First-principles data

Q: What does ωB97M-V//r2SCAN+rVV10 give for the reaction Si-H* + SbCl3 → Si-SbCl2* + HCl (ligand exchange on a hydrogen-ended surface) on Si(100)-(2×1), with one H on each dimer atom (1.18 nm² cell) (remark: not checked against measurements; a lower path may exist)?
A: The activation energy from the adsorbed state is 2.31 eV, the transition state energy with respect to the isolated reactants is 1.81 eV, the activation energy of the reverse reaction starting from the adsorbed products is 1.89 eV and the overall activation energy, largest rise from any state to a later one, with desorption included is 2.31 eV.

Task: estimate the HSE06 result for interstitial H near the interface of amorphous Al2O3 on bixbyite In2O3(001) (0.6 Å into the amorphous Al2O3 from interface 2, bonded to 1 O at charge +1, bonded to 2 Al at charge -1) (remark: one site in one model).
Answer: net spin moment, q = +1 0.00 μB, shortest bond distance from the H atom, to a neighbouring O, charge state +1 0.968 Å and IAO charge on the hydrogen atom (q = +1) 0.40 e

Q: What does r2SCAN ΔSCF on r2SCAN+rVV10 geometries give for a C atom (bonded to 3 H and N; one of 2 alike) of intact adsorbed Me2NNH2 on bare Cu(111) slab (1.14 nm⁻² coverage) (remark: not checked against measurements; the hole is probably overscreened in this small cell)?
A: The core-level C 1s binding-energy shift (relative to C bonded to 3 H and N in gaseous Me2NNH2, a mean over 2 such atoms, after adding the adsorbate-free surface's work function) is -0.15 eV and the final-state (screening) part of the C 1s shift (relative to C bonded to 3 H and N in gaseous Me2NNH2, a mean over 2 such atoms, after adding the adsorbate-free surface's work function) is -2.24 eV.

Task: estimate the r²SCAN result for a N-on-O substitution adjacent to a Ga-on-Al substitution in α-Al2O3 (charge +4, C1 symmetry, local vibrational mode: the 2nd highest of 2, an asymmetric O-N-O stretch) (remark: its lab check passed, but had no case like this).
Answer: isotopic shift in harmonic frequency on replacing the defect's ¹⁴N with ¹⁵N -13.8 cm⁻¹ and ¹⁶O → ¹⁸O isotope shift of the harmonic frequency for an O atom 1.39 Å from the defect N atom -11.1 cm⁻¹

Q: What does r²SCAN give for a Ga atom (bonded to 4 O; 3.39 Å from the defect) (the lower in shift of 2 such) at interstitial H (charge -1; as a hydroxyl; nearest metals Ga at 2.4 Å, Ga at 2.6 Å, Ga at 3.0 Å, Ga at 3.4 Å and Ga at 3.4 Å) in amorphous Ga2O3 (remark: not checked against measurements; a learned potential made the glass; metals trap two of the electrons; includes a lasting rearrangement of the glass; without the cell's charged background, about 0.2 eV higher per unit of positive charge; with the core hole its sign may differ)?
A: The initial-state Ga 1s binding energy relative to the average for gallium in the defect-free film is -0.11 eV and the initial-state Ga 1s core-level shift (CLS) from the same atom's binding energy in the pristine structure is -0.02 eV.

Q: What does LAK ΔSCF on r2SCAN geometries give for an In atom (with a share of the trapped electrons; neighbours O at 2.13, 2.18, 2.19, 2.28 and 2.36 Å; nearest metal In at 2.92 Å; 2.16 Å from the defect) at an O vacancy (charge 0; the missing O was bonded to 4 In; nearest metals In at 1.9 Å, In at 2.2 Å, In at 2.3 Å, In at 2.7 Å and In at 3.9 Å) in amorphous indium gallium zinc oxide with an atomic ratio of In:Ga:Zn = 4:1:1 (remark: not checked against measurements; a learned potential made the glass)?
A: The In 3d binding energy relative to the average for indium in the defect-free film is -0.26 eV.

Task: estimate the PBEsol on HSE06 geometries result for H at an interstitial site adjacent to a S-on-O substitution in alpha-quartz SiO2 (No. 154) (charge 0, spin 1/2, about C1 symmetry, nucleus: Si with 3 O at 1.60 to 1.61 Å and 1 S at 2.08 Å, 2.91 Å from the atom with the most spin) (remark: this charge is never the stable one).
Answer: N↑ − N↓ in the atom's Voronoi cell 0.011 electrons

Q: What does HSE06 on r2SCAN+rVV10 geometries give for wurtzite AlN with Ca on 8.33% of the cation sites and Sn on 8.33% of the cation sites (stress-free, one quasi-random Al40Ca4Sn4N48 cell) (remark: this method missed its lab check)?
A: The theoretical bandgap (counting any defect levels) is 3.32 eV.

Task: estimate the PBEsol on HSE06 geometries result for a N-on-O substitution adjacent to a N-on-O substitution in zircon (ZrSiO4) (charge -1, spin 1/2, about C1 symmetry, nucleus: Zr with 7 O at 2.12 to 2.35 Å and 1 N at 2.19 Å, 4.77 Å from the atom with the most spin) (remark: this charge is never the stable one; the isotropic part lacks core polarization).
Answer: ⁹¹Zr anisotropic hyperfine coupling constant b (A∥ = a + 2b) -2.97 MHz

Task: estimate the RPBE//rev-vdW-DF2 result for the reaction Ir(EtCp)(chd)* → Ir(chd)* + (EtCp)* on Ir(111) precovered with 5.0 O per nm² (1.61 nm² cell, chd: 1,3-cyclohexadiene) (remark: DFT didn't follow the whole path; the clean surface's value is doubtful).
Answer: transition-state destabilization relative to the clean surface, both energies referenced to the gas (positive = less stable) 0.46 eV

Q: What does r2SCAN ΔSCF on r2SCAN+rVV10 geometries give for a surface Ta atom (bonded to H and 10 Ta, and to Si of the adsorbate; level with the adsorbate-free surface's top heavy atom; one of 3 alike) beside reacted SiH4 (split into SiH (on Ta) and 3 × H (on Ta)) on bare Ta(110) (coverage 0.81 per nm²) (remark: its lab check passed, but had no case like this; other products may be lower)?
A: The binding energy of the Ta 4f7/2 photoemission line (zero at the Fermi level, calibrated using one measured line) is 21.81 eV, the Ta 4f7/2 core-level shift with respect to the substrate line is 0.24 eV, the Ta 4f7/2 CLS in the initial-state approximation, relative to the substrate peak is 0.23 eV and the final-state component of the Ta 4f7/2 CLS (referenced to the substrate line) is 0.01 eV.

Q: What does r2SCAN molecular dynamics give for one impact of a neutral 5 eV H atom on Si3N4 (amorphous, with F and NH, rearranged) (normal-incidence trajectory, lateral offset 1.77 Å from H (0.7 Å above top) and 1.30 Å from N (at top), T = 0 K, depths from the top host atom (positive into the slab)) (remark: one trajectory, not a mean; a learned potential made the glass)?
A: The projectile kinetic energy E_k at time 12.4 fs is 1.51 eV, the projectile kinetic energy E_k at time 14.7 fs is 2.87 eV, the projectile kinetic energy E_k at time 19.4 fs is 4.28 eV, the projectile kinetic energy E_k at time 26 fs is 4.00 eV, the projectile kinetic energy E_k at time 33.1 fs is 4.10 eV and the projectile kinetic energy E_k at time 37.5 fs is 4.33 eV.

Q: What does harmonic transition-state theory on optB88-vdW//rev-vdW-DF2 give for the reaction Al(CH3)* → Al* + CH3* on Al-terminated Al3Ti(110) precovered with 10.7 C per nm² (1.4 nm² surface supercell) (remark: the same calculation in rev-vdW-DF2 missed its lab check on clean surfaces' barriers; the surface itself rearranges; the layer rearranges into a lower form than its reference; the layer has a lower arrangement that the search missed; the saddle has no imaginary mode on a rigid slab; may include a further rebuilding of the surface)?
A: The 300 °C reverse rate constant per site at unit coverages, log10(k/s⁻¹) is 6.9.

Task: estimate the LAK with a full core hole on r2SCAN geometries result for an O atom (of a hydroxyl; neighbours In at 2.10 Å (which has 5 O), Zn at 2.14 Å (4 O), Zn at 2.23 Å (4 O); H at 0.975 Å; 0.97 Å from the defect) at interstitial H (charge +1; as a hydroxyl; nearest metals Zn at 2.3 Å, Zn at 2.6 Å, In at 2.7 Å, Ga at 2.7 Å and Zn at 2.7 Å) in non-crystalline InGaZnO4 formed by cooling at 270 kelvin per picosecond (broadening = 1 eV, energy calibrated to expt. ZnO peak) (remark: such values missed their lab check; a learned potential made the glass).
Answer: onset energy of the oxygen K-edge NEXAFS spectrum at the 0.25 Mb level 533.15 eV, E_centroid (O K-edge XAS, 528–548 eV) 539.10 eV and position of the only O K-edge absorption peak 537.8 eV

Task: estimate the RPBE result for a Ta-on-W substitution adjacent to a P-on-Se substitution in 2H-WSe2 (2H polytype, at the measured lattice, charge 0, Cs symmetry, local vibrational mode: the 3rd highest of 3, mainly a stretch of Ta-P).
Answer: harmonic vibrational frequency 339 cm⁻¹

Q: What does DD-PBE0 on HSE06 geometries give for an O vacancy defect adjacent to a W-on-Hf substitution in baddeleyite-type HfO2 (charge +1, spin 1/2, on the O site with 4 Hf at a mean 2.20 Å, about C1 symmetry, nucleus: Hf with 6 O at 2.00 to 2.23 Å, 3.48 Å from the atom with the most spin)?
A: The N↑ − N↓ in the atom's Voronoi cell is -0.010 electrons.

Q: What does r2SCAN+rVV10 give for a free-standing rutile (P42/mnm) TiO2(110) slab with 6 cation layers (2 × 1 lateral supercell, no passivation, La_Ti ×1 and F_O ×1 per 38 Å² cell, dopants in the outermost cation plane) (remark: not checked against measurements; the k-mesh can miss a band edge)?
A: The ionization potential (IP) at the face nearest the dopants is 5.02 eV, the E_vac − E_VBM at the far surface is 7.65 eV, the electron affinity (EA) at the face closest to the dopants is 2.70 eV, the electron affinity of the far surface is 5.33 eV and the theoretical bandgap (counting any surface states) is 2.32 eV.

Task: estimate the transition-state theory with Eckart tunneling on PW6B95-D3(BJ)//ωB97X-D3(BJ) result for MoOF4 + BCl3 → MoOClF3 + BCl2F (gas-phase ligand exchange) (remark: not checked against measurements).
Answer: log₁₀ of the second-order rate constant (cm³ molecule⁻¹ s⁻¹) in the infinite-pressure limit at 100 °C -16.3, log₁₀ of the second-order rate constant (cm³ molecule⁻¹ s⁻¹) in the infinite-pressure limit at 200 °C -16.0, log₁₀ of the second-order rate constant (cm³ molecule⁻¹ s⁻¹) in the infinite-pressure limit at 300 °C -15.7 and log₁₀ of the second-order rate constant (cm³ molecule⁻¹ s⁻¹) in the infinite-pressure limit at 400 °C -15.5

Task: estimate the r2SCAN molecular dynamics result for one impact of a neutral 35 eV Ar atom on free-standing single-layer hexagonal BN (incident along the normal, aimed at a point 0.1 Å from the middle of the widest gap between the top atoms, on a line that passes 1.35 Å from N at the top and 1.38 Å from B at the top, slab at 0 K, depths below the host's highest atom, negative above it) (remark: one trajectory, not a mean).
Answer: nearest-neighbor distance of the projectile at t = 1 fs 3.49 Å, nearest-neighbor distance of the projectile at t = 6 fs 2.90 Å, nearest-neighbor distance of the projectile at t = 11.1 fs 2.36 Å, nearest-neighbor distance of the projectile at t = 16.6 fs 1.93 Å, nearest-neighbor distance of the projectile at t = 19.2 fs 1.81 Å and nearest-neighbor distance of the projectile at t = 26.3 fs 1.72 Å

Task: estimate the r2SCAN+rVV10 on rescaled rev-vdW-DF2 geometries result for substitutional Ni replacing one N atom at a depth of 4.3 Å beneath the TiN(100) surface (remark: the same calculation in rev-vdW-DF2 missed its lab check on pure metals).
Answer: substitution energy (Ni taken from ferromagnetic solid Ni, N returned to gaseous NH3 minus 3/2 H2) 4.80 eV

Task: estimate the PBEsol on HSE06 geometries result for H at an interstitial site adjacent to a Ge-on-Al substitution in wurtzite AlN (No. 186) (charge -1, spin 1/2, about Cs symmetry, nucleus: Al with 4 N at 1.84 to 1.91 Å, 3.3 Å from the atom with the most spin, mean of 2 alike) (remark: this charge is never the stable one; rough, as it's sensitive to the k-mesh; the isotropic part lacks core polarization).
Answer: isotropic ²⁷Al HFCC -3.47 MHz and ²⁷Al dipolar hyperfine coupling b (A_∥ = a_iso + 2b) -0.41 MHz

Q: What does TASK on r2SCAN geometries give for Si3Ge in the P-4m2 structure with 6.25% substitution of Ge by Be (7.5×10²⁰ cm⁻³) (periodically doped ordered alloy, neutral impurities, r2SCAN cell parameters from before doping, excluding SOC) (remark: not checked against measurements)?
A: The Fermi level position below the valence band maximum of the undoped host at the same hole concentration with a jellium background is 0.477 eV.

Task: estimate the r2SCAN+rVV10 result for the reaction GeH3SiH3(g) + H* → GeH3* + SiH4(g) (exchange with a surface group; the molecule's Ge atom gives one of its own H atoms to the leaving group, and takes the surface's) at a surface Ge atom next to Si on H:Si(001)-2×1 (2.36 nm² surface cell).
Answer: change in slab dipole per cell along the outward normal from before to after the step, once any volatile product has left 0.02 e Å

Task: estimate the r²SCAN result for Cu_Ga at a c-type screw threading dislocation in Ga1 N1 (No. 186) (b = [0001], u = [0001], lowest-energy core of those found, linear defect density 1/(10.4 Å)) (remark: not checked against measurements).
Answer: (+1/0) transition level above the bulk valence band maximum for the defect at the dislocation core 1.28 eV, (0/-2) transition level above the bulk valence band maximum for the defect at the dislocation core 2.22 eV, bulk defect level (+1/0) above E_v 0.19 eV, bulk defect level (0/-1) above E_v 0.92 eV and bulk defect level (-1/-2) above E_v 2.29 eV